crystal & symmetry & system & functional & remark & work function [eV] & lab value \\
\hline
orthorhombic NbPSe & #71 & (100) facet, 5.1 Å slab & DFT (PBE) & - & 4.63 & - \\
hexagonal close-packed yttrium & - & (112̄0) facet, 7.2 Å slab & DFT (PBE) & - & 2.89 & Y (hcp, P63/mmc): work function 3.1 eV (polycrystal) \\
tetragonal V₂RuFe & #123 & (110) facet, 8.3 Å slab & DFT (PBEsol) & - & 4.75 & - \\
orthorhombic ordered PdGe₀.₅Si₀.₅ & #31 & (100) facet, 7.0 Å slab & DFT (PBE) & - & 4.53 & - \\
Ta₂O₅ (tantalum pentoxide) & - & film with its surfaces parallel to the (010) planes, around 13 angstroms thick, outermost oxygen swapped out for selenium & WC & - & 4.31 & - \\
orthorhombic PdNiGaAs & #31 & (100) facet, 7.0 Å slab & r2SCAN meta-GGA & - & 4.77 & - \\
Zr2CN & C2/m & (010) surface, 8.2 Å film & RPBE & - & 2.41 & - \\
CoNiGeSi₃ & - & film with its surfaces parallel to the (112̄0) planes, around 8 angstroms thick, outermost cobalt swapped out for platinum & DFT (PBEsol) & - & 4.78 & - \\
H2FeO2 & - & Ga substituting for Fe in a sheet, 1 in 7 & DFT (PBEsol) & doubtful: two programs disagree under PBEsol & 1.70 & - \\
AgAl3 & C2/m & (001) surface, 4.8 Å film & DFT (PBE) & - & 4.01 & - \\
rhombohedral BiRuO₃ & #161 & (112̄0) facet, 5.8 Å slab & DFT (PBE) & - & 4.28 & - \\
CoNiAl₂ & - & film with its surfaces parallel to the (110) planes, around 8 angstroms thick, outermost aluminum swapped out for indium & BLYP & - & 3.85 & - \\
L21 MnNi₂Ge & - & (110) facet, 4.1 Å slab & DFT (PBE) & - & 4.28 & - \\
rhombohedral MgGeN₂ (magnesium germanium nitride) & #166 & (112̄0) facet, 4.4 Å slab & DFT (PBEsol) & - & 4.25 & - \\
BaSrBi & I4/mmm & (100) surface, 7.6 Å film & DFT-LDA & - & 1.55 & - \\
monoclinic ordered Hf₀.₅Ti₀.₅Si & #11 & (010) facet, 3.7 Å slab & DFT (PBE) & - & 4.21 & - \\